crystal; symmetry; system; functional; remark; me* [m₀]
Bi2 Cd1 O6; Pmn2₁; -; mBJ; -; 0.51
Ba1 O4 Te1; I4₁/a; -; GGA-PBEsol; -; 0.48
Al6 As1 P5; P31m; -; GGA-PBE; -; 0.33
CdMnTe2; Pmn21; -; GGA-PBE; not the ground state; 1.07
3R-WS₂; -; -; PBE+rVV10L; -; 0.56
Ga1 S1; P6̄m2; -; PBE+D3(BJ); doubtful; 0.45
Al3 N6 Sc1 Y2; C2/m; -; GGA-PBE; doubtful; 0.35
1T-HfS₂; P3̄m1; ultrathin sheet, 3 layers; LDA; -; 0.42
In4 S1 Se1 Te2; Cm; -; r²SCAN+D3(BJ); -; 0.12
ScCl3; R-3; sheet, 2 layers; LDA; -; 1.72
KNaTaNbO6; F-43m; -; GGA-PBE; doubtful; 0.41
S2 Se4 Sn3; Cm; -; PBE+D3(BJ); -; 0.29
Cd2 Mg3 O6 Zn1; C2/m; -; revPBE; -; 0.21
Cd4 Hg1 Te6 Zn1; Pm; -; GGA-PBEsol; -; 0.04
Ge2Bi2S5; Cm; -; mBJ; -; 0.32
Al1 As1 In3 P2 Sb1; Cm; -; r²SCAN; -; 0.07
Al4 Cd2 S5 Se3; Cm; -; LDA; -; 0.24
Al1 B1 N2; Cm; -; LDA; -; 0.73
Al2 Nb1 O8 Ta1; Cmmm; -; r²SCAN; -; 0.94
Cl4 Zr1; P2/c; -; PBE+D3(BJ); doubtful; 3.17
As3 Fe4 S4 Sb1; P1; -; r²SCAN; -; 3.44
Al2 Ga1 In1 O6; R3; -; GGA-PBE; -; 0.30
Al3 Ga1 N6 Sc2; Cm; -; GGA-PBEsol; -; 0.77
Pb3 S2 Se1; P3̄m1; -; GGA-PBE; doubtful: the gap is so narrow that the bands may be inverted; 0.12